First-principles data

According to PBEsol, trigonal cerium hafnium oxide (Ce2HfO6) (P-3m1, No. 164) has a formation energy of -3.5 eV/atom.
At the PBEsol level, cubic thallium mercury bismuth fluoride (Tl2HgBiF6) (Fm-3m, No. 225) shows a formation energy of -1.7 eV/atom.
At the PBE level, a two-dimensional crystal of Cu2Ga2SSe3 (remark: doubtful) shows an ionization potential of 5.2 eV.
According to RPBE, a two-dimensional crystal of molybdenum oxide (MoO2) (biaxial in-plane strain ε = +2%) has an ionization potential of 6.4 eV.
According to MACE-MPA-0+D3(BJ) (machine-learned potential), monoclinic magnesium zinc oxide (MgZn5O6) (Cm, No. 8) (-1.5% biaxial strain parallel to (001)) has an E_strain of 2.847 meV per atom and an average of the two in-plane principal stresses (tension taken as positive) of -2.532 GPa.
According to vdW-DF-cx, hcp Mg (biaxially strained by -2.4% in the (11-20) plane, cell otherwise fixed) has an E_strain of 8.697 meV per atom and an average of the two in-plane principal stresses (tension taken as positive) of -2.525 GPa.
At the PBE+U level, monoclinic barium copper vanadium oxide (Ba3CuVO6) (C2/c, No. 15) shows a formation energy of -2.6 eV/atom.
According to PBE, chalcopyrite CuAlS2 (I-42d, No. 122) (uniaxial strain ε = +2% along [001]) has an average transverse strain of -0.764 %.
According to PET-OMAD-S (machine-learned potential), Rb3Ag3Bi2 (P-6m2) (remark: without LO-TO splitting) has a highest-frequency Γ mode without LO–TO splitting of 153 cm⁻¹.
According to PBE+U, orthorhombic calcium gadolinium platinum silicide (CaGdPtSi3) (Fmmm, No. 69) has a formation energy of -0.9 eV/atom.
At the PET-OMat-S (machine-learned potential) level, BiNb2SbS4 (P-3m1) (-0.5% biaxial strain in the (0001) plane) shows a cell volume per atom of 21 Å³/atom.
At the PET-OMat-S+D3(BJ) (machine-learned potential) level, TaNb2VO10 (Pm) (+2.4% uniaxial strain along [010]) shows an E_strain of 4.959 meV per atom and a uniaxial stress (tension positive) of 4.808 GPa.